a-Si0.68Mg0.32O0.84N0.56
functional: r²SCAN+rVV10
remark: a learned potential made the glass
phonon heat capacity Cv(100 K) in the harmonic approximation: 0.235 J/g·K
phonon heat capacity Cv(150 K) in the harmonic approximation: 0.402 J/g·K
phonon heat capacity Cv(200 K) in the harmonic approximation: 0.545 J/g·K
phonon heat capacity Cv(250 K) in the harmonic approximation: 0.664 J/g·K
phonon heat capacity Cv(300 K) in the harmonic approximation: 0.762 J/g·K
phonon heat capacity Cv(400 K) in the harmonic approximation: 0.904 J/g·K

amorphous Al70Mg24Hf6 oxide
functional: r²SCAN+rVV10
remark: a learned potential made the glass
phonon heat capacity Cv(500 K) in the harmonic approximation: 0.877 J/g·K
phonon heat capacity Cv(600 K) in the harmonic approximation: 0.920 J/g·K

a-(GeO2)0.464(TiO2)0.298(Nb2O5)0.105(HfO2)0.133
functional: r²SCAN+rVV10
remark: a learned potential made the glass
phonon heat capacity Cv(100 K) in the harmonic approximation: 0.197 J/g·K
phonon heat capacity Cv(150 K) in the harmonic approximation: 0.296 J/g·K
phonon heat capacity Cv(200 K) in the harmonic approximation: 0.373 J/g·K
phonon heat capacity Cv(250 K) in the harmonic approximation: 0.432 J/g·K
phonon heat capacity Cv(300 K) in the harmonic approximation: 0.478 J/g·K
phonon heat capacity Cv(400 K) in the harmonic approximation: 0.540 J/g·K

a-Si33As9Te58 (at.%)
functional: r²SCAN+rVV10
remark: a learned potential made the glass
phonon heat capacity Cv(100 K) in the harmonic approximation: 0.178 J/g·K
phonon heat capacity Cv(150 K) in the harmonic approximation: 0.213 J/g·K
phonon heat capacity Cv(200 K) in the harmonic approximation: 0.234 J/g·K
phonon heat capacity Cv(250 K) in the harmonic approximation: 0.247 J/g·K
phonon heat capacity Cv(300 K) in the harmonic approximation: 0.255 J/g·K
phonon heat capacity Cv(400 K) in the harmonic approximation: 0.264 J/g·K

a-Si67N23H10 (2.348 g/cm3)
functional: r²SCAN+rVV10
remark: a learned potential made the glass
phonon heat capacity Cv(500 K) in the harmonic approximation: 0.932 J/g·K
phonon heat capacity Cv(600 K) in the harmonic approximation: 0.977 J/g·K

a-Sb36Te31Se33 (at.%)
functional: r²SCAN+rVV10
remark: a learned potential made the glass
phonon heat capacity Cv(100 K) in the harmonic approximation: 0.185 J/g·K
phonon heat capacity Cv(150 K) in the harmonic approximation: 0.206 J/g·K
phonon heat capacity Cv(200 K) in the harmonic approximation: 0.215 J/g·K
phonon heat capacity Cv(250 K) in the harmonic approximation: 0.219 J/g·K
phonon heat capacity Cv(300 K) in the harmonic approximation: 0.222 J/g·K
phonon heat capacity Cv(400 K) in the harmonic approximation: 0.224 J/g·K

a-Si25Te40Se35 (at.%)
functional: r²SCAN+rVV10
remark: a learned potential made the glass
phonon heat capacity Cv(500 K) in the harmonic approximation: 0.282 J/g·K
phonon heat capacity Cv(600 K) in the harmonic approximation: 0.284 J/g·K

a-(Ta2O5)0.201(GeO2)0.39(SiO2)0.312(Nb2O5)0.097
functional: r²SCAN+rVV10
remark: a learned potential made the glass; the cells have voids
phonon heat capacity Cv(100 K) in the harmonic approximation: 0.174 J/g·K
phonon heat capacity Cv(150 K) in the harmonic approximation: 0.256 J/g·K
phonon heat capacity Cv(200 K) in the harmonic approximation: 0.322 J/g·K
phonon heat capacity Cv(250 K) in the harmonic approximation: 0.374 J/g·K
phonon heat capacity Cv(300 K) in the harmonic approximation: 0.415 J/g·K
phonon heat capacity Cv(400 K) in the harmonic approximation: 0.472 J/g·K

amorphous Zn₀.₅₆Sn₀.₃₄W₀.₁Ox
functional: r²SCAN+rVV10
remark: a learned potential made the glass
phonon heat capacity Cv(500 K) in the harmonic approximation: 0.474 J/g·K
phonon heat capacity Cv(600 K) in the harmonic approximation: 0.489 J/g·K

a-Ge7Se68S25 (at.%)
functional: r²SCAN+rVV10
remark: a learned potential made the glass
phonon heat capacity Cv(100 K) in the harmonic approximation: 0.246 J/g·K
phonon heat capacity Cv(150 K) in the harmonic approximation: 0.296 J/g·K
phonon heat capacity Cv(200 K) in the harmonic approximation: 0.323 J/g·K
phonon heat capacity Cv(250 K) in the harmonic approximation: 0.338 J/g·K
phonon heat capacity Cv(300 K) in the harmonic approximation: 0.348 J/g·K
phonon heat capacity Cv(400 K) in the harmonic approximation: 0.358 J/g·K

Co55Fe24B21 amorphous alloy (at.%)
functional: r²SCAN
remark: a learned potential made the glass
phonon heat capacity Cv(500 K) in the harmonic approximation: 0.488 J/g·K
phonon heat capacity Cv(600 K) in the harmonic approximation: 0.497 J/g·K

a-Ga23Ge10Se54S13 (at.%)
functional: r²SCAN+rVV10
remark: a learned potential made the glass
phonon heat capacity Cv(500 K) in the harmonic approximation: 0.347 J/g·K
phonon heat capacity Cv(600 K) in the harmonic approximation: 0.349 J/g·K

Co51Fe17B32 amorphous alloy (at.%)
functional: r²SCAN
remark: a learned potential made the glass
phonon heat capacity Cv(500 K) in the harmonic approximation: 0.537 J/g·K
phonon heat capacity Cv(600 K) in the harmonic approximation: 0.550 J/g·K

Fe34Co28Si14P24 amorphous alloy (at.%)
functional: r²SCAN
remark: a learned potential made the glass
phonon heat capacity Cv(100 K) in the harmonic approximation: 0.239 J/g·K
phonon heat capacity Cv(150 K) in the harmonic approximation: 0.345 J/g·K
phonon heat capacity Cv(200 K) in the harmonic approximation: 0.407 J/g·K
phonon heat capacity Cv(250 K) in the harmonic approximation: 0.445 J/g·K
phonon heat capacity Cv(300 K) in the harmonic approximation: 0.468 J/g·K
phonon heat capacity Cv(400 K) in the harmonic approximation: 0.494 J/g·K

a-Si0.75Al0.25O1.364N0.341
functional: r²SCAN+rVV10
remark: a learned potential made the glass
phonon heat capacity Cv(500 K) in the harmonic approximation: 0.977 J/g·K
phonon heat capacity Cv(600 K) in the harmonic approximation: 1.04 J/g·K

a-In2O3–ZnO–SnO2 (29.9 mol% In2O3, 45.5 mol% ZnO, 24.7 mol% SnO2)
functional: r²SCAN+rVV10
remark: a learned potential made the glass
phonon heat capacity Cv(500 K) in the harmonic approximation: 0.455 J/g·K
phonon heat capacity Cv(600 K) in the harmonic approximation: 0.467 J/g·K

amorphous W55P24Si21
functional: r²SCAN
remark: a learned potential made the glass
phonon heat capacity Cv(500 K) in the harmonic approximation: 0.209 J/g·K
phonon heat capacity Cv(600 K) in the harmonic approximation: 0.211 J/g·K

amorphous Co59B35Sc6
functional: r²SCAN
remark: a learned potential made the glass
phonon heat capacity Cv(500 K) in the harmonic approximation: 0.553 J/g·K
phonon heat capacity Cv(600 K) in the harmonic approximation: 0.568 J/g·K

a-Ge41As20Te39 (at.%)
functional: r²SCAN+rVV10
remark: a learned potential made the glass
phonon heat capacity Cv(100 K) in the harmonic approximation: 0.195 J/g·K
phonon heat capacity Cv(150 K) in the harmonic approximation: 0.227 J/g·K
phonon heat capacity Cv(200 K) in the harmonic approximation: 0.241 J/g·K
phonon heat capacity Cv(250 K) in the harmonic approximation: 0.249 J/g·K
phonon heat capacity Cv(300 K) in the harmonic approximation: 0.253 J/g·K
phonon heat capacity Cv(400 K) in the harmonic approximation: 0.258 J/g·K

a-N38H30B17Si15 (2.367 g/cm3)
functional: r²SCAN+rVV10
remark: a learned potential made the glass
phonon heat capacity Cv(100 K) in the harmonic approximation: 0.213 J/g·K
phonon heat capacity Cv(150 K) in the harmonic approximation: 0.393 J/g·K
phonon heat capacity Cv(200 K) in the harmonic approximation: 0.572 J/g·K
phonon heat capacity Cv(250 K) in the harmonic approximation: 0.741 J/g·K
phonon heat capacity Cv(300 K) in the harmonic approximation: 0.896 J/g·K
phonon heat capacity Cv(400 K) in the harmonic approximation: 1.15 J/g·K

a-(Ta2O5)0.51(Al2O3)0.49
functional: r²SCAN+rVV10
remark: a learned potential made the glass
phonon heat capacity Cv(100 K) in the harmonic approximation: 0.146 J/g·K
phonon heat capacity Cv(150 K) in the harmonic approximation: 0.224 J/g·K
phonon heat capacity Cv(200 K) in the harmonic approximation: 0.289 J/g·K
phonon heat capacity Cv(250 K) in the harmonic approximation: 0.340 J/g·K
phonon heat capacity Cv(300 K) in the harmonic approximation: 0.380 J/g·K
phonon heat capacity Cv(400 K) in the harmonic approximation: 0.434 J/g·K

amorphous Ta₀.₅₂Si₀.₂₈Hf₀.₂Ox
functional: r²SCAN+rVV10
remark: a learned potential made the glass
phonon heat capacity Cv(100 K) in the harmonic approximation: 0.139 J/g·K
phonon heat capacity Cv(150 K) in the harmonic approximation: 0.204 J/g·K
phonon heat capacity Cv(200 K) in the harmonic approximation: 0.256 J/g·K
phonon heat capacity Cv(250 K) in the harmonic approximation: 0.297 J/g·K
phonon heat capacity Cv(300 K) in the harmonic approximation: 0.328 J/g·K
phonon heat capacity Cv(400 K) in the harmonic approximation: 0.372 J/g·K

a-As5Se10S85 (at.%)
functional: r²SCAN+rVV10
remark: a learned potential made the glass
phonon heat capacity Cv(100 K) in the harmonic approximation: 0.347 J/g·K
phonon heat capacity Cv(150 K) in the harmonic approximation: 0.440 J/g·K
phonon heat capacity Cv(200 K) in the harmonic approximation: 0.501 J/g·K
phonon heat capacity Cv(250 K) in the harmonic approximation: 0.541 J/g·K
phonon heat capacity Cv(300 K) in the harmonic approximation: 0.566 J/g·K
phonon heat capacity Cv(400 K) in the harmonic approximation: 0.596 J/g·K

amorphous TiAlOx (Ti:Al = 82:18)
functional: r²SCAN+rVV10
remark: a learned potential made the glass
phonon heat capacity Cv(100 K) in the harmonic approximation: 0.234 J/g·K
phonon heat capacity Cv(150 K) in the harmonic approximation: 0.391 J/g·K
phonon heat capacity Cv(200 K) in the harmonic approximation: 0.520 J/g·K
phonon heat capacity Cv(250 K) in the harmonic approximation: 0.618 J/g·K
phonon heat capacity Cv(300 K) in the harmonic approximation: 0.692 J/g·K
phonon heat capacity Cv(400 K) in the harmonic approximation: 0.789 J/g·K

amorphous Sn57Al35Zn8 oxide
functional: r²SCAN+rVV10
remark: a learned potential made the glass
phonon heat capacity Cv(100 K) in the harmonic approximation: 0.166 J/g·K
phonon heat capacity Cv(150 K) in the harmonic approximation: 0.261 J/g·K
phonon heat capacity Cv(200 K) in the harmonic approximation: 0.340 J/g·K
phonon heat capacity Cv(250 K) in the harmonic approximation: 0.401 J/g·K
phonon heat capacity Cv(300 K) in the harmonic approximation: 0.447 J/g·K
phonon heat capacity Cv(400 K) in the harmonic approximation: 0.508 J/g·K

a-(TiO2)0.743(Ga2O3)0.074(La2O3)0.069(HfO2)0.114
functional: r²SCAN+rVV10
remark: a learned potential made the glass
phonon heat capacity Cv(500 K) in the harmonic approximation: 0.605 J/g·K
phonon heat capacity Cv(600 K) in the harmonic approximation: 0.627 J/g·K

Fe57Ni27Ta16 amorphous alloy (at.%)
functional: r²SCAN
remark: a learned potential made the glass; some cells are partly ordered
phonon heat capacity Cv(500 K) in the harmonic approximation: 0.317 J/g·K
phonon heat capacity Cv(600 K) in the harmonic approximation: 0.319 J/g·K

Co60Fe29P11 amorphous alloy (at.%)
functional: r²SCAN
remark: a learned potential made the glass
phonon heat capacity Cv(500 K) in the harmonic approximation: 0.439 J/g·K
phonon heat capacity Cv(600 K) in the harmonic approximation: 0.444 J/g·K

Ti63W23B14 amorphous alloy (at.%)
functional: r²SCAN
remark: a learned potential made the glass; some cells are partly ordered
phonon heat capacity Cv(500 K) in the harmonic approximation: 0.322 J/g·K
phonon heat capacity Cv(600 K) in the harmonic approximation: 0.327 J/g·K

a-As49Sb16Se13S22 (at.%)
functional: r²SCAN+rVV10
remark: a learned potential made the glass
phonon heat capacity Cv(100 K) in the harmonic approximation: 0.223 J/g·K
phonon heat capacity Cv(150 K) in the harmonic approximation: 0.272 J/g·K
phonon heat capacity Cv(200 K) in the harmonic approximation: 0.297 J/g·K
phonon heat capacity Cv(250 K) in the harmonic approximation: 0.311 J/g·K
phonon heat capacity Cv(300 K) in the harmonic approximation: 0.319 J/g·K
phonon heat capacity Cv(400 K) in the harmonic approximation: 0.327 J/g·K

Fe51Co18B8P23 amorphous alloy (at.%)
functional: r²SCAN
remark: a learned potential made the glass
phonon heat capacity Cv(500 K) in the harmonic approximation: 0.503 J/g·K
phonon heat capacity Cv(600 K) in the harmonic approximation: 0.510 J/g·K

amorphous Mo70Ge30
functional: r²SCAN
remark: a learned potential made the glass; some cells are partly ordered
phonon heat capacity Cv(500 K) in the harmonic approximation: 0.274 J/g·K
phonon heat capacity Cv(600 K) in the harmonic approximation: 0.276 J/g·K